orthorhombic Be2PN3 (No. 36)
functional: r2SCAN meta-GGA
remark: signs depend on the cell's orientation
r33 Pockels coefficient: 0.81 pm/V
r13 Pockels coefficient: 0.17 pm/V
r51 Pockels coefficient: 0.16 pm/V
r42 Pockels coefficient: 0.11 pm/V
r23 Pockels coefficient: 0.11 pm/V

Ba3TiS5 (I4/mcm), electrons
functional: r2SCAN + spin-orbit coupling
Seebeck coefficient (1e+18 cm⁻³ doping, 300 K): -635 μV K⁻¹
Seebeck coefficient (1e+19 cm⁻³ doping, 300 K): -438 μV K⁻¹
Seebeck coefficient (1e+20 cm⁻³ doping, 300 K): -251 μV K⁻¹
Seebeck coefficient (1e+21 cm⁻³ doping, 300 K): -88 μV K⁻¹